Simulation summary

Cu2 Ga2 Y1 (I4/mmm), neutral vacancy on the Cu sublattice, 25-atom cell, from the pure elements by PET-OMat-S (machine-learned potential) -> energy of formation 0.59 eV
ZrReS4, neutral Re-on-Zr antisite in a sheet, 36-atom cell, from the pure elements by r2SCAN meta-GGA -> energy of formation 2.22 eV
S4 Se3 Zn7 (Cm), neutral native S interstitial, 28-atom cell, from the pure elements by PET-OMat-S (machine-learned potential) -> energy of formation 1.97 eV
Pb2 Pd3 Se2 (R-3m), neutral vacancy on the Se sublattice, 28-atom cell, from the pure elements by MS-B86bl (remark: doubtful: it includes the strain energy of another functional's geometry) -> energy of formation 2.03 eV
Sn8Ge2S9Se (P1), neutral Ge-on-S antisite (site 7 of 9), 40-atom cell, from the pure elements by PET-OMat-S (machine-learned potential) -> energy of formation 1.73 eV
La2NiN2 (I4/mmm), neutral Ni-on-N antisite, 25-atom cell, from the pure elements by r2SCAN meta-GGA -> energy of formation 4.43 eV
Al4 Co2 Pt1 Ru1 (Cmmm), neutral Pt antisite on the Ru site, 32-atom cell, from the pure elements by r2SCAN meta-GGA -> energy of formation -0.90 eV
Sb2 Ti6 V1 (P-62m), neutral Sb antisite on the Ti site (13-fold site), 27-atom cell, from the pure elements by HSE06 hybrid DFT (remark: doubtful: it includes the strain energy of another functional's geometry) -> energy of formation 1.39 eV
ordered Y3Sc0.5In0.5N4 (P2/m), neutral In antisite on the Y site (site 3 of 4), 32-atom cell, from the pure elements by DFT-LDA (remark: doubtful: it includes the strain energy of another functional's geometry) -> energy of formation 4.50 eV
Ti2CuSn (P4/mmm), neutral Sn vacancy, 32-atom cell, from the pure elements by DFT (PBEsol) -> energy of formation 3.43 eV
Ca3 Cu2 P4 Zn2 (P-3m1), neutral H at an interstitial site, 44-atom cell, from the pure elements by PET-OMat-S (machine-learned potential) -> energy of formation 0.62 eV
Al2 S2 Se1 (I4_1md), neutral vacancy on the Se sublattice, 40-atom cell, from the pure elements by r2SCAN meta-GGA -> energy of formation 3.35 eV
As4 In7 N2 P1 (Imm2), neutral vacancy on the In sublattice (site 5 of 7), 28-atom cell, from the pure elements by r2SCAN meta-GGA -> energy of formation 3.83 eV
Cd1 Ge1 O5 Sn1 (C2/c), neutral vacancy on the O sublattice (site 1 of 3), 32-atom cell, from the pure elements by r2SCAN+rVV10 -> energy of formation 4.03 eV
ordered Zr0.5Ti0.5Te2 (P2/m), neutral Zr antisite on the Ti site, 24-atom cell, from the pure elements by HSE06+D3(BJ) (remark: doubtful: it includes the strain energy of another functional's geometry) -> energy of formation -0.90 eV
Mo1 S4 Te2 W2, neutral Te antisite on the S site (site 4 of 4) in a sheet, 27-atom cell, from the pure elements by DFT (PBEsol) -> energy of formation 1.06 eV